Calculated properties

Calculations on a wurtzite Al0.67Sc0.33N(0001) film sandwiched between two Pt(111) electrodes under short-circuit boundary conditions (8 cation monolayers, zigzag cation ordering, fcc Pt electrodes strained to the film's in-plane lattice, abrupt single-domain, electrode metal of the first plane at the top interface swapped for W, P pointing from the top interface toward the bottom one) with LDA on r2SCAN+rVV10 geometries (remark: not checked against measurements) yield an out-of-plane electric field in the film (negative if it opposes the polarization) of 8.2 MV/cm.